Calculated properties

At the rev-vdW-DF2 level, C₂H₆(a) → C₂H₅(a) + H(a) on the Ru(101̄1) facet (remark: this method missed its lab check) shows an intrinsic activation energy of the surface step, from the adsorbed reactant of 0.50 eV and an apparent activation barrier, referenced to the gas-phase reactant of 0.15 eV. According to r2SCAN+rVV10//rev-vdW-DF2, Mo(CH₃)Cl(a) → Mo(CH₃)(a) + Cl(a) on the Mo(321) facet (remark: the same calculation in rev-vdW-DF2 missed its lab check) has an intrinsic activation energy of the surface step, from the adsorbed reactant of 0.06 eV. According to optB88-vdW//rev-vdW-DF2, the reaction NHNH* → 2 NH* on Ir(111) (remark: the same calculation in rev-vdW-DF2 missed its lab check) has an intrinsic activation energy of the surface step, from the adsorbed reactant of 1.09 eV and an apparent activation barrier, referenced to the gas-phase reactant of -0.98 eV. According to RPBE//rev-vdW-DF2, the elementary step *AlH₃(N(CH₃)₃) → *AlH₃ + *N(CH₃)₃ on the (111) surface of rhodium (remark: it probably has a faster way to split) has an intrinsic activation energy of the surface step, from the adsorbed reactant of 1.54 eV and an apparent activation barrier, referenced to the gas-phase reactant of -1.30 eV.